compound & symmetry & system & theory & remark & result \\
\hline
monoclinic Na$_4$GaCl$_5$ & C2/m, monoclinic & +2% (001) biaxial strain, out-of-plane dimension fixed & r²SCAN & - & hole mass (harmonic mean over directions) 2.368 m_e; energy relative to the unstrained cell 2.733 meV/atom; mean in-plane stress, positive in tension 1.151 GPa \\
trigonal Mg$_2$HgCdTe$_4$ & P3m1, trigonal & - & HSE & - & calculated smallest direct gap 1.381 eV; shear modulus (Hill average) 13.99 GPa; Young's modulus (Hill average) 37.44 GPa; elastic constant C11 59.20 GPa; elastic constant C12 31.71 GPa; elastic constant C13 25.12 GPa \\
Bi2S2Se & R3m & - & RPA@r²SCAN & doubtful: it includes the strain energy of another functional's geometry & formation energy -0.45 eV per atom \\
monoclinic CoNiHf$_3$Si$_4$ & Cm, monoclinic & - & HSE & - & formation energy -0.74 eV per atom \\
GaBr2I & C2/m & at 2 GPa & optB88-vdW & doubtful & hole mass (harmonic mean over directions) 1.751 m_e \\
GaBNSb & Cmm2 & on the lattice of GaBNAs & rev-vdW-DF2 & - & density of states within about 0.2 eV of the Fermi level 0.121 states/eV per atom \\
monoclinic Au$_2$B$_2$S$_2$TeSe & C2, monoclinic & - & AM05 & doubtful: it includes the strain energy of another functional's geometry & formation energy 0.03 eV per atom \\
triclinic C$_{10}$H$_{16}$N$_2$O$_2$ & P$\bar{1}$, triclinic & at a pressure of 1.5 GPa & rVV10 & - & lowest optical phonon at the zone centre (negative if imaginary) 84.83 cm⁻¹ \\
monoclinic Sr$_2$GeS$_4$ & P2$_1$/m, monoclinic & - & HSE & - & calculated band gap 3.52 eV \\
cubic ScNiCoGe & F$\bar{4}$3m, cubic & at a pressure of 15 GPa & GGA-PBEsol & - & calculated band gap 0.00 eV \\
trigonal Y$_2$Co$_4$In$_3$ & P$\bar{3}$m1, trigonal & - & r²SCAN & - & magnetic moment 0.51 μB per atom \\
triclinic UNi$_2$P$_2$O$_{10}$ & P$\bar{1}$, triclinic & - & GGA-PBEsol & - & volume 12.2 Å³ per atom \\